| crystal | symmetry | functional | net spin moment [μB/atom] |
|---|---|---|---|
| tetragonal BaAl2Si2 | I4/mmm, no. 139 | r²SCAN+rVV10 | 0.00 |